DFT results

Calculations on a tellurium substitutional on selenium (TeSe) in rock-salt lead(II) selenide (1/16 substitution) with DFT-PBE yield an a of 6.242 Å, a mean dopant–neighbour distance over the 6 closest atoms of 3.198 Å and a relative change in mean atomic volume of 1.137 %.